Computed values

At the GGA-PBEsol level, Hf3ZrO8 (P-4m2) (+1.6% biaxial strain in the (100) plane) shows a hole mass (harmonic mean over directions) of 1.161 m_e, an energy relative to the unstrained cell of 5.105 meV/atom and a mean in-plane stress, positive in tension of 4.601 GPa.